Computed values

At the PBE level, silver pyrovanadate [Pbca] (remark: it relaxed far from the starting structure) shows a volume of 15.8 Å³ per atom.